Simulation summary

We ran rSCAN on Ba2LaSbO6 (space group R-3) (-1.5% biaxial strain in the (0001) plane, other dimensions held) and found that its strain energy is 7.941 meV atom⁻¹ and its mean in-plane stress σ∥ (positive = tensile) is -5.046 GPa.
We ran PBEsol on Sn6Ge5Si (space group P3m1) (-2.4% biaxial strain in the (0001) plane) (remark: doubtful) and found that its strain energy is 10.47 meV atom⁻¹.